DFT results

We ran r²SCAN on TiMoRe2 intermetallic (Fm-3m) (along: 1 0 0) and found that its σ_ideal for tension along a cube edge is 30.3 GPa and its elongation at peak tensile stress is 12 %.
When Li4NiCu22 intermetallic (F-43m) (along: 1 0 0) is calculated with r²SCAN, the σ_ideal for tension along a cube edge is 19.2 GPa and the elongation at peak tensile stress is 24 %.